r2SCAN run on Sc2FeAl3 (P63/mmc) finished: aluminum electric field gradient (Vzz) = -1.63 ×10²¹ V/m², η of the EFG at Al = 0.04, absolute value of the nuclear quadrupole coupling constant of aluminum = 5.79 MHz, highest ν_NQR(Al) = 1.74 MHz
r2SCAN+rVV10 run on C12H8CuIN2 (P-1) finished: copper electric field gradient (Vzz) = 6.13 ×10²¹ V/m², η of the EFG at Cu = 0.26, absolute value of the nuclear quadrupole coupling constant of copper = 32.6 MHz, highest ν_NQR(Cu) = 16.5 MHz, iodine electric field gradient (Vzz) = 33.0 ×10²¹ V/m², η of the EFG at I = 0.32
r2SCAN run on SrMg9Au2 (I41/amd) finished: strontium electric field gradient (Vzz) = -1.11 ×10²¹ V/m², η of the EFG at Sr = 0.00, absolute value of the nuclear quadrupole coupling constant of strontium = 8.16 MHz, highest ν_NQR(Sr) = 1.36 MHz
r2SCAN run on LaPdSiN (P4/nmm) finished: nitrogen electric field gradient (Vzz) = -1.43 ×10²¹ V/m², η of the EFG at N = 0.00, absolute value of the nuclear quadrupole coupling constant of nitrogen = 0.707 MHz, highest ν_NQR(N) = 0.530 MHz
r2SCAN+rVV10 run on (Br5)(AsF6) (C2/c) finished: arsenic electric field gradient (Vzz) = 2.35 ×10²¹ V/m², η of the EFG at As = 0.13, absolute value of the nuclear quadrupole coupling constant of arsenic = 17.6 MHz, highest ν_NQR(As) = 8.84 MHz
r2SCAN run on NdTl3 (Pm-3m) finished: neodymium electric field gradient (Vzz) = 0.00 ×10²¹ V/m², thallium electric field gradient (Vzz) = 28.9 ×10²¹ V/m², η of the EFG at Tl = 0.00
r2SCAN run on Ti2Mn2Fe2GeSi (P-4m2) finished: manganese electric field gradient (Vzz) = -0.70 ×10²¹ V/m², η of the EFG at Mn = 0.89, absolute value of the nuclear quadrupole coupling constant of manganese = 5.59 MHz, highest ν_NQR(Mn) = 1.51 MHz, iron electric field gradient (Vzz) = -0.46 ×10²¹ V/m², η of the EFG at Fe = 0.55
r2SCAN+rVV10 run on Tl2Cr2TeSe6 (C2/m) finished: thallium electric field gradient (Vzz) = -11.1 ×10²¹ V/m², η of the EFG at Tl = 0.01, chromium electric field gradient (Vzz) = 0.131 ×10²¹ V/m², η of the EFG at Cr = 0.62, absolute value of the nuclear quadrupole coupling constant of chromium = 0.476 MHz, highest ν_NQR(Cr) = 0.253 MHz
r2SCAN+U run on AlCrO3 (R-3) finished: chromium electric field gradient (Vzz) = -0.45 ×10²¹ V/m², η of the EFG at Cr = 0.00, absolute value of the nuclear quadrupole coupling constant of chromium = 1.62 MHz, highest ν_NQR(Cr) = 0.811 MHz, aluminum electric field gradient (Vzz) = 0.63 ×10²¹ V/m², η of the EFG at Al = 0.00
r2SCAN+U run on TlCo(SO4)2 (C2/m) finished: thallium electric field gradient (Vzz) = -6.09 ×10²¹ V/m², η of the EFG at Tl = 0.59, cobalt electric field gradient (Vzz) = -17.4 ×10²¹ V/m², η of the EFG at Co = 0.87, absolute value of the nuclear quadrupole coupling constant of cobalt = 177 MHz, highest ν_NQR(Co) = 34.9 MHz
r2SCAN run on La2IrGa (P21/m) finished: gallium electric field gradient (Vzz) = 4.17 ×10²¹ V/m², η of the EFG at Ga = 0.58, absolute value of the nuclear quadrupole coupling constant of gallium = 17.2 MHz, highest ν_NQR(Ga) = 9.08 MHz
r2SCAN+U run on Cd2Fe2O7 (Fd-3m) finished: cadmium electric field gradient (Vzz) = -18.7 ×10²¹ V/m², η of the EFG at Cd = 0.00, iron electric field gradient (Vzz) = 1.17 ×10²¹ V/m², η of the EFG at Fe = 0.00
r2SCAN run on Li6Ir2Ge (R-3m) finished: lithium electric field gradient (Vzz) = 0.19 ×10²¹ V/m², η of the EFG at Li = 0.19, absolute value of the nuclear quadrupole coupling constant of lithium = 0.184 MHz, highest ν_NQR(Li) = 0.093 MHz, germanium electric field gradient (Vzz) = -18.5 ×10²¹ V/m², η of the EFG at Ge = 0.00
r2SCAN run on Ba4CaTa3O12 (Im-3m) finished: barium electric field gradient (Vzz) = 0.88 ×10²¹ V/m², η of the EFG at Ba = 0.00, absolute value of the nuclear quadrupole coupling constant of barium = 5.03 MHz, highest ν_NQR(Ba) = 2.51 MHz, calcium electric field gradient (Vzz) = 0.00 ×10²¹ V/m², tantalum electric field gradient (Vzz) = -57.4 ×10²¹ V/m²
r2SCAN+rVV10 run on C16H13ClO3S (P-1) finished: sulfur electric field gradient (Vzz) = 1.03 ×10²¹ V/m², η of the EFG at S = 0.29, absolute value of the nuclear quadrupole coupling constant of sulfur = 1.72 MHz, highest ν_NQR(S) = 0.874 MHz, chlorine electric field gradient (Vzz) = 35.1 ×10²¹ V/m², η of the EFG at Cl = 0.11
r2SCAN run on ScZrPTe (R3m) finished: scandium electric field gradient (Vzz) = 0.45 ×10²¹ V/m², η of the EFG at Sc = 0.00, absolute value of the nuclear quadrupole coupling constant of scandium = 2.41 MHz, highest ν_NQR(Sc) = 0.517 MHz, zirconium electric field gradient (Vzz) = 0.58 ×10²¹ V/m², η of the EFG at Zr = 0.00
r2SCAN run on Sr2Ru2Si2C (C2/m) finished: strontium electric field gradient (Vzz) = -1.61 ×10²¹ V/m², η of the EFG at Sr = 0.13, absolute value of the nuclear quadrupole coupling constant of strontium = 11.8 MHz, highest ν_NQR(Sr) = 1.97 MHz, ruthenium electric field gradient (Vzz) = -1.75 ×10²¹ V/m², η of the EFG at Ru = 0.90
r2SCAN+rVV10 run on CsLi2Br2Cl (Cmcm) finished: chlorine electric field gradient (Vzz) = -2.33 ×10²¹ V/m², η of the EFG at Cl = 0.49, absolute value of the nuclear quadrupole coupling constant of chlorine = 4.61 MHz, highest ν_NQR(Cl) = 2.39 MHz
r2SCAN run on MgZrCoRh (P4mm) finished: magnesium electric field gradient (Vzz) = -0.05 ×10²¹ V/m², η of the EFG at Mg = 0.00, absolute value of the nuclear quadrupole coupling constant of magnesium = 0.232 MHz, highest ν_NQR(Mg) = 0.070 MHz, zirconium electric field gradient (Vzz) = 2.31 ×10²¹ V/m², η of the EFG at Zr = 0.00
r2SCAN run on FeGaAl (I4mm) finished: aluminum electric field gradient (Vzz) = -0.61 ×10²¹ V/m², η of the EFG at Al = 0.30, absolute value of the nuclear quadrupole coupling constant of aluminum = 2.15 MHz, highest ν_NQR(Al) = 0.635 MHz
r2SCAN run on Ca4Cu2Zn3 (C2/m) finished: copper electric field gradient (Vzz) = 3.11 ×10²¹ V/m², η of the EFG at Cu = 0.15, absolute value of the nuclear quadrupole coupling constant of copper = 16.5 MHz, highest ν_NQR(Cu) = 8.30 MHz
r2SCAN run on La2Pt8Si (Amm2) finished: lanthanum electric field gradient (Vzz) = 5.44 ×10²¹ V/m², η of the EFG at La = 0.11, absolute value of the nuclear quadrupole coupling constant of lanthanum = 27.1 MHz, highest ν_NQR(La) = 5.80 MHz, silicon electric field gradient (Vzz) = 2.82 ×10²¹ V/m², η of the EFG at Si = 0.84
r2SCAN run on Zr6NiBi2 (P-62m) finished: nickel electric field gradient (Vzz) = 5.94 ×10²¹ V/m², η of the EFG at Ni = 0.00, absolute value of the nuclear quadrupole coupling constant of nickel = 23.3 MHz, highest ν_NQR(Ni) = 11.6 MHz, bismuth electric field gradient (Vzz) = 4.86 ×10²¹ V/m², η of the EFG at Bi = 0.00
r2SCAN run on PdSb2O6 (P-31m) finished: antimony electric field gradient (Vzz) = 6.44 ×10²¹ V/m², η of the EFG at Sb = 0.00, absolute value of the nuclear quadrupole coupling constant of antimony = 84.6 MHz, highest ν_NQR(Sb) = 25.4 MHz, oxygen electric field gradient (Vzz) = -11.7 ×10²¹ V/m², η of the EFG at O = 0.23
r2SCAN run on Y2RuAl3 (R-3m) finished: aluminum electric field gradient (Vzz) = -1.91 ×10²¹ V/m², η of the EFG at Al = 0.29, absolute value of the nuclear quadrupole coupling constant of aluminum = 6.77 MHz, highest ν_NQR(Al) = 2.00 MHz
r2SCAN+rVV10 run on Fr2CuI4 (P21/m) finished: copper electric field gradient (Vzz) = -12.4 ×10²¹ V/m², η of the EFG at Cu = 0.26, absolute value of the nuclear quadrupole coupling constant of copper = 65.8 MHz, highest ν_NQR(Cu) = 33.3 MHz
r2SCAN run on Ni2CuGa2 (P4/mbm) finished: nickel electric field gradient (Vzz) = -1.49 ×10²¹ V/m², η of the EFG at Ni = 0.57, absolute value of the nuclear quadrupole coupling constant of nickel = 5.82 MHz, highest ν_NQR(Ni) = 3.07 MHz, copper electric field gradient (Vzz) = -0.96 ×10²¹ V/m², η of the EFG at Cu = 0.00
r2SCAN run on YVMnSi2 (I-4m2) finished: yttrium electric field gradient (Vzz) = -2.65 ×10²¹ V/m², η of the EFG at Y = 0.00, vanadium electric field gradient (Vzz) = -0.57 ×10²¹ V/m², η of the EFG at V = 0.00, absolute value of the nuclear quadrupole coupling constant of vanadium = 0.718 MHz, highest ν_NQR(V) = 0.154 MHz
r2SCAN run on Na3Cr2PaSe6 (C2/m) finished: chromium electric field gradient (Vzz) = -0.27 ×10²¹ V/m², η of the EFG at Cr = 0.15, absolute value of the nuclear quadrupole coupling constant of chromium = 0.970 MHz, highest ν_NQR(Cr) = 0.487 MHz
r2SCAN run on ScNi4Al8 (I4/mmm) finished: scandium electric field gradient (Vzz) = 0.46 ×10²¹ V/m², η of the EFG at Sc = 0.00, absolute value of the nuclear quadrupole coupling constant of scandium = 2.42 MHz, highest ν_NQR(Sc) = 0.519 MHz, nickel electric field gradient (Vzz) = -3.34 ×10²¹ V/m², η of the EFG at Ni = 0.25
r2SCAN+rVV10 run on Cs2KScSb2 (Ibam) finished: antimony electric field gradient (Vzz) = 5.62 ×10²¹ V/m², η of the EFG at Sb = 0.33, absolute value of the nuclear quadrupole coupling constant of antimony = 73.8 MHz, highest ν_NQR(Sb) = 21.7 MHz
r2SCAN run on MgRu2Zn (P4mm) finished: magnesium electric field gradient (Vzz) = 0.46 ×10²¹ V/m², η of the EFG at Mg = 0.00, absolute value of the nuclear quadrupole coupling constant of magnesium = 2.21 MHz, highest ν_NQR(Mg) = 0.662 MHz, zinc electric field gradient (Vzz) = 2.49 ×10²¹ V/m², η of the EFG at Zn = 0.00